With r²SCAN+SOC, we obtain for palladium-site gold (site 2 of 7) in orthorhombic Pt3Pd13 (space group #38) (substituted fraction x = 1/26) an electronic density of states near the Fermi level (within about 0.4 eV) of 1.512 states/eV per atom. With TM, we obtain for the (100) surface of Sc2Co2Si (space group Immm) (5.6 Å film) an electronic density of states near the Fermi level (within about 0.2 eV) of 0.870 states/eV per atom. Calculations on the (100) surface of NbCuAl (space group I4mm) (7.2 Å film) with DFT (r2SCAN) yield a nearest-neighbor distance averaged over all atoms of 2.542 Å, a distance between the top and bottom atomic planes of the slab of 5.686 Å and a shortest nearest-neighbor distance of 2.441 Å. With WC, we obtain for a (101) film of Ag2In (about 8 Å thick ({610} on the underlying cubic axes), with Au for the outermost In) an electronic density of states near the Fermi level (within about 0.2 eV) of 0.312 states/eV per atom. Calculations on indium-site cadmium (12-fold site) in tetragonal LaAuIn5 (space group #123) (substituted fraction x = 1/20) with DFT (r2SCAN) yield a unit-cell parameter a of 4.848 Å, a unit-cell edge length c of 7.602 Å, a ⟨dNN⟩ (dopant site, 12-fold coordination) of 3.327 Å and a volumetric strain based on volume per atom of -0.405 %. Calculations on the (11-20) surface of trigonal Ti2Ni3Cu (space group #164) (8.3 Å thick) with DFT (LDA) yield an electronic density of states near the Fermi level (within about 0.2 eV) of 0.903 states/eV per atom. Calculations on the (110) surface of tetragonal Sr2MgAg (space group #123) (11.1 Å thick) with HSE03+SOC yield an electron work function of 2.6 eV. With DFT-PBEsol, we obtain for monoclinic ordered CaRhFeAs1.5P0.5 (space group #5) a mass density of 6.625 g cm⁻³, a nearest-neighbor distance averaged over all atoms of 2.464 Å, a unit-cell parameter a of 5.631 Å, a b lattice parameter of 10.31 Å, a unit-cell edge length c of 5.640 Å and a ∠(a, c) of the conventional cell of 90.33 °.